Calculated properties

| compound | space group | functional | enthalpy of formation [eV/atom] |
|---|---|---|---|
| SbAs3Se2Te4 | Pm | r2SCAN+D3(BJ) | -0.1 |